DFT results

NbZr2C (space group Cmcm), +3% biaxial strain in the (010) plane | PBEsol | average volume per atom: 16.8 Å³ per atom
PdZr₂Sb₃ (space group No. 115), biaxially strained by +3% in the (001) plane | r²SCAN | DOS near E_F (about ±0.2 eV): 0.498 states/eV per atom | total energy per atom referenced to zero strain: 21.38 meV/atom | average in-plane normal stress (+ tensile, − compressive): 4.865 GPa
PtBaN (space group No. 131) | r2SCAN+SOC | DOS near E_F (about ±0.2 eV): 0.297 states/eV per atom
K₃BAs₂ (space group No. 15) | HISS | computed bandgap energy: 2.25 eV